KNaAl$_{2}$Si$_{2}$O$_{8}$ (P1) / r2SCAN / E$_{form}$: -2.99 eV atom⁻¹
Ac$_{4}$In$_{3}$ (I$\bar{4}$3d) / PBE / volume: 38.0 Å³/atom
CaAl2Si2-type BaCd$_{2}$As$_{2}$ (P$\bar{3}$m1) / r2SCAN+rVV10 / conduction-band density of states effective mass: 0.43 mₑ / m*$_{e}$ along the lightest axis: 0.09 mₑ / electron effective mass in the heaviest direction: 4.70 mₑ / vertical energy gap from the conduction band edge to the next band up: 1.16 eV / hole density-of-states effective mass: 0.71 mₑ / m$_{h}$* along the lightest direction: 0.30 mₑ
Ba3CaLa8Se16 (P-4) / r2SCAN+rVV10 / density ρ: 6.03 g/cc / energy relative to the most stable decomposition products: 6 meV atom⁻¹ / cohesive energy per atom: 5.44 eV atom⁻¹